First-principles data

| Crystal | Space group | Case | Theory | Remark | Result |
|---|---|---|---|---|---|
| beta-silicon nitride | - | complex of a N-site vacancy and Si-site Hf, charge +3, on the N site with 3 Si at 1.73 Å, atom: Si with 3 N at 1.67 to 1.70 Å, 2.7 Å from the defect | r²SCAN ΔSCF | such values missed their lab check; the frozen core may make Si's shifts 10 to 20% too large | Si 2p BE shift vs. pristine crystal 2.18 eV; initial-state component of the silicon 2p XPS chemical shift, referenced to the defect-free host 2.46 eV; final-state relaxation contribution to the Si 2p BE shift from the perfect-lattice value -0.28 eV |
| amorphous Ga-Zn oxide (Ga:Zn = 5:1) | - | O atom (bonded to 2 Ga and 1 Zn; 2.49 Å from the defect) at interstitial H (charge -1; as a hydroxyl; nearest metals Ga at 2.3 Å, Zn at 2.4 Å, Ga at 2.6 Å, Ga at 3.1 Å and Zn at 3.2 Å) | r2SCAN | such values missed their lab check; a learned potential made the glass; metals trap two of the electrons | nuclear quadrupole coupling constant C_Q of ¹⁷O -2.29 MHz; quadrupole asymmetry parameter η 0.83 |
| bulk BP (F-43m) in which Be substitutes for 6.25% of the B (N_Be = 2.7×10²¹ cm⁻³) | - | periodic array of neutral dopants, at the undoped r2SCAN lattice, no spin-orbit coupling | HSE06 on r²SCAN geometries | not checked against measurements | change in VBM energy due to doping, with the host atom cores as reference 0.366 eV; Bloch character retained by the valence band edge 92 %; Be contribution to the valence band maximum 4.7 %; conduction-band shift ΔEc relative to the undoped crystal, aligned at the host cores 0.180 eV; remaining spectral weight at the bottom of the conduction band 97 %; projection of the CBM state onto Be 1.8 % |
| α-Al2O3 | R-3c | C on Al's site next to Y on Al's site, charge +2, spin 1/2, about C1 symmetry, nucleus: Al with 5 O at 1.80 to 1.95 Å, 1.85 Å from the atom with the most spin | PBEsol on HSE06 geometries | the isotropic part lacks core polarization | ²⁷Al isotropic hyperfine coupling constant -12.4 MHz; axial part b of the aluminum-27 hyperfine interaction (A∥ = A_iso + 2b) 0.69 MHz |
| a free-standing (001) film of 6 cation layers cut from tetragonal (P42/nmc) Hf0.5Zr0.5O2 | - | indexed on a 3.6 × 3.6 × 5.2 Å cell, Hf and Zr in alternate planes, with 4 H2O taken up on each face per 26 Å² cell | r²SCAN+rVV10 | the same calculation in HSE06 missed its lab check; it may have no barrier to the lower form; some molecules are loosely bound and turn easily; sensitive to the arrangement of H; only metastable; the k-mesh can miss a band edge | ionisation potential from the bulk valence band maximum at the higher-vacuum-level face 7.59 eV; bulk-referenced ionization potential on the side with the lower vacuum level 7.50 eV |
| Al2O3/Al0.25Ga0.75N(0001) | - | O atom (bonded to 3 Al at 1.84 to 1.86 Å; 2.7 Å from the defect's centre; 5.0 Å into the amorphous Al2O3 from the interface at the Ga face (0001) of Al0.25Ga0.75N) at an O vacancy (charge +2; 3.6 Å into the amorphous Al2O3 from the interface at the Ga face (0001) of Al0.25Ga0.75N) in a stack | PBEsol ΔSCF on HSE06 geometries | atoms' shifts narrowly missed their lab check; one small model of the interface; the glass has partly ordered; includes a wider rearrangement of the stack | ΔEB(O 1s) relative to the same atom in the defect-free system 1.24 eV; initial-state term of ΔEB(O 1s) relative to the same atom in the defect-free model 1.28 eV; core-hole screening contribution to the O 1s shift with respect to the same atom in the absence of the defect -0.04 eV |
| the gas-phase protolysis InCp + CH3C(O)OH → In(CH3C(O)O) + CpH | - | - | PW6B95-D3(BJ)//ωB97X-D3(BJ) | - | H(products) − H(reactants) at 298 K 7.7 kJ/mol |
| the gas-phase dissociation BMe3(NMe3) → BMe3 + NMe3 | - | - | CCSD(T)//ωB97X-D3(BJ) | not checked against measurements | dissociation energy at 0 K 0.77 eV |